First-principles data

KLa2TaO6 (R3), W substituting for Ta, 1 in 4
functional: PBEsol
net spin magnetization integrated over the cell: 1 μB
maximum atom-resolved spin moment: 0.363 μB

Ruddlesden-Popper Ba₂ZrO₄, W substitutional on Zr, substitution level 1/5
functional: PBEsol
remark: doubtful: the moment doesn't fit the electron count, so bands are partly filled on this k-mesh
net spin magnetization integrated over the cell: 1.778 μB
maximum atom-resolved spin moment: 0.683 μB